At the rev-vdW-DF2//r2SCAN+rVV10 level, the reaction N-AlCl2* + NH3 → N-AlCl(NH2)* + HCl (co-reactant's ligand exchange; following N-H* + AlCl3 → N-AlCl2* + HCl; the grafted Al is bonded to one N and two NH2 of the surface) on β-Si3N4(0001) surface with 6.0 NH2/nm² and 6.0 NH/nm² (1.50 nm² cell) (remark: r2SCAN+rVV10 missed its lab check on barriers) shows an activation energy from an intermediate of 0.80 eV, a ΔE_TS with reactants at infinite separation as reference of 0.39 eV, an E_a,rev (from an intermediate) of 0.88 eV and an E_a,overall incl. desorption (largest energy increase from any state to a later one) of 1.68 eV. According to r2SCAN+rVV10, the reaction O-H* + Hf(OiPr)4 → O-Hf(OiPr)3* + iPrOH (Hf(OiPr)4 = tetraisopropoxohafnium) on a-SiO2 (4.1 OH/nm²) (1.45 nm² cell) (remark: this method missed its lab check on barriers; a lower path may exist; one patch of a glass that a learned potential made; the slab has a lower form) has an activation barrier from the adsorbed state of 0.36 eV and a ΔE‡ relative to the separated reactants of -1.32 eV. According to r2SCAN+rVV10, the reaction Si-H* + AlMe3 → Si-AlMe2* + CH4 (ligand exchange on a hydrogen-ended surface) on H-terminated Si(100)-(2×1) with one H per dimer atom (1.18 nm² cell) (remark: not checked against measurements) has an activation energy from the adsorbed state of 0.90 eV, a ΔE_TS with reactants at infinite separation as reference of 0.41 eV, a reverse activation barrier measured from the adsorbed final state of 1.32 eV and an E_a,overall incl. desorption (largest energy increase from any state to a later one) of 0.90 eV.